{"compound": "α-Al2O3", "system": "H–F defect pair (H_i–F_O), net magnetization 0 μB (q = +2), 1 μB (q = +1), metastable geometry for q = +2", "method": "HISS + one-dimensional multiphonon theory with HSE06 coupling", "remark": "one charge is never the lowest (negative U); the pair isn't bound at some charges; one vibration describes it poorly; from an extrapolated curve; other routes probably dominate; such values missed their lab check badly, and real capture can be far faster", "direct multiphonon capture cross-section at 300 K (electron capture at charge +2) [cm²]": 1.1e-15}
{"compound": "hexagonal GaN", "system": "vacancy–Mg defect pair (V_N–Mg_Ga), spin magnetic moments of 1 and 0 μB in charge states +1 and 0, respectively", "method": "DD-r²SCAN + one-dimensional multiphonon theory with HSE06 coupling", "remark": "one charge is never the lowest (negative U); other routes probably dominate; such values missed their lab check badly, and real capture can be far faster", "direct multiphonon capture cross-section at 300 K (electron capture at charge +1) [cm²]": 1.2e-20}